{"formula": "Ba3Ru2O9", "sg": "C2/c", "xc": "r2SCAN+U", "crystal density [g/cm3]": 6.22, "signed distance to the hull of all other phases (positive above) [meV/atom]": 7}
{"formula": "ZrNi4Ge2", "sg": "P42/mnm", "xc": "r2SCAN, with independent particles", "optical constant k of the film at 365 nm": 2.13, "optical constant n of the film at a wavelength of 365 nm": 2.25}